Computed values

r²SCAN run on Cu2O [Pn-3m], H–Na defect pair (H_i–Na_Cu), charge state +1 (remark: such values missed their lab check, which had only other elements) finished: initial-state Cu 2p binding-energy shift from the perfect crystal (one atom 2.7 Å from the defect's centre) = 0.45 eV, initial-state Cu 2p binding-energy shift from the perfect crystal (one atom 2.8 Å from the defect's centre) = 0.53 eV, initial-state Cu 2p binding-energy shift from the perfect crystal (one atom 3.1 Å from the defect's centre, the lower in value of 2 sorts there) = 0.34 eV, initial-state Cu 2p binding-energy shift from the perfect crystal (one atom 3.1 Å from the defect's centre, the higher in value of 2 sorts there) = 0.47 eV, initial-state Cu 2p binding-energy shift from the perfect crystal (mean over 2 atoms 3.2 Å from the defect's centre, the lower in value of 2 sorts there) = 0.42 eV, initial-state Cu 2p binding-energy shift from the perfect crystal (one atom 3.2 Å from the defect's centre, the higher in value of 2 sorts there) = 0.53 eV